{"compound": "gaseous HfCl2(OH)⁻", "system": "singlet, anion of: dichloro(hydroxo)hafnium", "method": "ωB97X-D3(BJ)", "ZPE [eV]": 0.364, "lowest harmonic frequency [cm-1]": 57, "highest harmonic vibrational frequency [cm-1]": 3762}
{"compound": "an O vacancy near the interface of amorphous HfO2 on amorphous InGaZnO4", "system": "1.1 Å into the amorphous HfO2 from interface 1", "method": "r2SCAN", "remark": "one site in one model; one charge is only metastable; the same calculation in HSE06 missed its lab check", "E_t − E_v (+1/0), a-InGaZnO4 [eV]": 3.08}